{"compound": "monoclinic (P21/c) HfO2 with N on 6.25% of the anion sites and compensating vacancies on 3.12% of the O sites", "system": "stress-free, Hf32O58N4 cell", "method": "r²SCAN+rVV10", "average Bader charge of Hf [e]": 2.69, "average Bader charge of O [e]": -1.36, "average Bader charge of N [e]": -1.76}
{"compound": "non-polar orthorhombic (Pbcn) HfO2 with uncompensated vacancies on 4.69% of the O sites", "system": "stress-free, Hf32O61 cell", "method": "r²SCAN+rVV10", "average Bader charge of Hf [e]": 2.62, "average Bader charge of O [e]": -1.37}